Simulation summary

## Ag$_{2}$InBSe$_{4}$ (I$\bar{4}$, tetragonal)
r2SCAN meta-GGA results
powder d: 58.1 pm/V
largest d with pump and harmonic polarised alike: 79.4 pm/V
Miller ratio: 0.156 pm/V

## Nd$_{3}$CuSnS$_{7}$ (P6$_{3}$, hexagonal)
r2SCAN meta-GGA results
powder d: 3.11 pm/V
largest d with pump and harmonic polarised alike: 4.54 pm/V
Miller ratio: 0.014 pm/V

## SrS3 (P-421m)
r2SCAN meta-GGA results
powder d: 2.10 pm/V
largest d with pump and harmonic polarised alike: 2.86 pm/V
Miller ratio: 0.020 pm/V

## ZnAlPSe (R3m, rhombohedral)
r2SCAN meta-GGA results
powder d: 16.2 pm/V
largest d with pump and harmonic polarised alike: 22.3 pm/V
Miller ratio: 0.081 pm/V